Computed values

formula; case; functional; remark; result
bare 4H-SiC(11-20); N atom (bonded to 2 C, and to Si of the surface) of intact adsorbed pyridine, coverage 0.93 per nm²; PBEsol ΔSCF on r2SCAN+rVV10 geometries; not checked against measurements; N 1s core-level shift vs. N bonded to 2 C in gas-phase pyridine -1.57 eV
SiO2 on Si3N4; "N atom (bonded to 3 Si at 1.66 to 1.84 Å; 2.8 Å from the defect's centre; 0.9 Å into the amorphous Si3N4 from the interface) at an O vacancy (charge -2; 0.4 Å into the amorphous SiO2 from the interface) in a stack"; PBEsol ΔSCF on HSE06 geometries; "atoms' shifts narrowly missed their lab check; one small model of the interface; the carrier is trapped on other atoms nearby"; "core-level shift (CLS) of N 1s from its mean binding energy inside the pristine (defect-free) amorphous Si3N4 -1.90 eV; N 1s binding energy shift due to initial-state effects, relative to the line averaged over the interior of the amorphous Si3N4 before the defect is introduced -1.90 eV; final-state contribution to the N 1s core-level shift relative to the mean line inside defect-free amorphous Si3N4 0.00 eV"
α-quartz SiO2(0001) with a geminal silanol surface concentration of 9.7 × 10¹⁴ cm⁻²; "N atom (in C11H25HfN3; bonded to H, 2 C and Hf; donating an H bond to O; N-C 1.47 to 1.48 Å, N-Hf 2.39 Å) of reacted HfCp(NMe2)3 (turned into C11H25HfN3 (with H2 from the slab, on O)), θ = 0.70 nm⁻²"; PBEsol ΔSCF on r2SCAN+rVV10 geometries; "not checked against measurements; other products may be lower"; core-level N 1s binding-energy shift relative to N bonded to 2 C and Hf in gaseous HfCp(NMe2)3, a mean over 3 such atoms 3.06 eV
amorphous Si3N4 with 4.3 F and 4.3 NH per nm²; "N atom (bonded to 3 H, and to Si of the surface; donating an H bond to N) of intact adsorbed NH3, coverage 0.86 per nm²"; r2SCAN ΔSCF on r2SCAN+rVV10 geometries; "not checked against measurements; one small patch, and a learned potential made the glass; the surface is metastable, as it has a lower form"; "XPS chemical shift of N 1s vs. N bonded to 3 H in NH3(g) 0.71 eV; initial-state part of BE(N 1s) − BE(1s of N bonded to 3 H in NH3 gas) 2.68 eV; final-state term of ΔBE(N 1s) vs. gas-phase NH3 (reference N bonded to 3 H) -1.97 eV"
Ru(0001) with 1 ML of H in fcc sites; "N atom (in C12H33HfN4, which has no bond to the surface; bonded to H, 2 C and Hf) of reacted Hf(NEtMe)4 (turned into C12H33HfN4 (with H from the slab, with no bond to the surface)), θ = 0.63 nm⁻²"; RPBE ΔSCF on r2SCAN+rVV10 geometries; "not checked against measurements; other products may be lower; the hole is probably overscreened in this small cell"; core-level N 1s binding-energy shift (relative to N bonded to 2 C and Hf in gaseous Hf(NEtMe)4, after adding the adsorbate-free surface's work function) 2.69 eV
hydroxylated m-HfO2(-111) slab with 2.3 singly coordinated and 2.3 bridge-bonded OH groups per nm² of surface; "N atom (in C7H11NZr; bonded to 2 C and Zr, and to Hf of the surface) of the adsorbed product of the step O-H* + O-Zr(C5H5)(NMe2)2* → (O)2Zr(C5H5)(NMe2)* + HNMe2 (earlier: ZrCp(NMe2)3 binds at O-H and loses NMe2 as HNMe2), θ = 0.76 nm⁻²"; r2SCAN ΔSCF on r2SCAN+rVV10 geometries; "not checked against measurements; the product may have lower forms"; "N 1s BE shift relative to the average over 3 N atoms with 2 C and one Zr neighbor in free ZrCp(NMe2)3 molecules 0.22 eV; initial-state part of the N 1s shift (relative to N bonded to 2 C and Zr in gaseous ZrCp(NMe2)3, a mean over 3 such atoms) 1.17 eV; final-state (screening) part of the N 1s shift (relative to N bonded to 2 C and Zr in gaseous ZrCp(NMe2)3, a mean over 3 such atoms) -0.95 eV"
hydroxylated α-Al2O3(0001) termination with 15.3 μ-OH/nm²; "N atom (in a molecule with no bond to the surface; bonded to 2 C and Ta; N-C 1.44 to 1.45 Å, N-Ta 2.03 Å; one of 4 alike) of intact adsorbed Ta(NMe2)5, θ = 0.73 nm⁻²"; PBEsol ΔSCF on r2SCAN+rVV10 geometries; not checked against measurements; N 1s BE shift, ref. N bonded to 2 C and Ta in gaseous Ta(NMe2)5, averaged over 4 such atoms -0.80 eV